- FeCo8 (I4/mmm), dilute solid solution of osmium: r2SCAN dissolution energy of osmium 0.49 eV, solution energy of Os referenced to its chemical potential at saturation 0.49 eV, misfit volume of Os 4.1 Å^3
- K3NbTe4(1 0 0) surface (I-43m): r²SCAN+rVV10 surface energy 0.27 J m⁻²
- Ba2Cu2Cd2S5 (C2/m): r2SCAN r2SCAN-calculated ε_inf 6.17
- CoMnO3 (R-3), (0001) surface: r2SCAN surface energy 1.08 J m⁻²
- Hf3BN2 (Immm), carbon in an interstitial position: r2SCAN C–host binding energy for a single guest atom -2.29 eV, volume occupied by a single inserted C atom 7.3 Å^3, net spin moment change of the simulation cell after inserting one carbon atom 0.00 μ_B
- Zn2AuAlS4 (I-42m): r²SCAN+rVV10 magnetic moment 0.00 Bohr magnetons per atom
- CoIn3Al8Sb12(1 0 0) surface (P1): r²SCAN+rVV10 surface energy 0.79 J m⁻²
- ZnHfN2 (Pna2_1): r2SCAN mass density 8.44 g cm⁻³, E_compound − E_competing phases 56 meV/atom, cohesive energy Ec 5.47 eV per atom
- Hf2Zr2O (P4/mmm): RPA on RPBE's orbitals, for r²SCAN+rVV10's lowest face surface formation energy calculated within the random-phase approximation (RPA) 1.80 J m⁻²
- TaW7 (P4/mmm): BEEF-vdW magnetic moment 0.00 Bohr magnetons per atom
- Sr2GeS4 (P21/m): r2SCAN magnetic moment 0.00 Bohr magnetons per atom
- Y3Al4 (Immm): r2SCAN heat of formation -0.50 eV per atom
- Ni6InSi (P4/mmm): r2SCAN shear modulus 83 GPa, Young's modulus 219 GPa
- Mg6Zn7 (R-3m): r2SCAN volume per atom 17.2 Å^3/atom
- Pr3Si6N11 (P4bm): r²SCAN+rVV10 (remark: 4f moments left out) magnetic moment 0.00 Bohr magnetons per atom
- L21 Co2ZnGe: r2SCAN shear modulus 84 GPa, Young's modulus 219 GPa
- Mg2MnPd5(0 4 1) surface (Pbam): r2SCAN (remark: on (041), S next to Mn and Pd, H to Pd) H2S dissociation barrier relative to the adsorbed molecule at the r2SCAN level 0.00 eV, r2SCAN saddle-point energy for H2S dissociation -0.447 eV
- GeNbTe6 (C2/m): HSE06 with spin-orbit coupling SOC-induced band gap narrowing (HSE06) 0.00 eV
- Rh2Pt3 (I4/mmm): r2SCAN elongation ratio of the Wulff shape 1, Wulff shape flatness 1.1, surface energy weighted by Wulff facet area fractions 1.964 J m⁻², formation energy at a particle size of 5 nm 0.209 eV per atom, Wulff crystal sphericity 0.93
- Fe2Te4O11 (P21/c): r²SCAN+U mass density 5.39 g cm⁻³, E_compound − E_competing phases -3 meV/atom
- PbFCl-type PrOCl (P4/nmm), interstitial H: the study of a defect (r²SCAN+rVV10, against HSE06's band edges) mid-gap defect formation energy in the most favourable chemical-potential limit 1.36 eV
- Mo6Fe3NiN2(1 1 0) surface (P2_1): r2SCAN surface energy 2.70 J m⁻²
- Zn2WO4 (C2/c): r²SCAN+U, of the electrons alone, at long wavelengths birefringence δ 0.266, real part of the refractive index 2.516
- Sr4Ta2O9 (P-3c1), compare: structure: PBEsol against the same structure relaxed again PBEsol total energy minus that of the lower structure in the attempt's report 37 meV/atom